Computed values

Compound & Symmetry & System & Theory & Average DOS within approximately ±0.4 eV of the Fermi level [states/eV per atom] \\
\hline
YPtAu2 & I-4m2 & neutral Pt-on-Au antisite (site 1 of 2), 36-atom cell & r2SCAN & 0.311 \\
Mg5Rh4Ga2 & P-1 & neutral Rh vacancy (11-fold site), 33-atom cell & PBEsol & 0.299 \\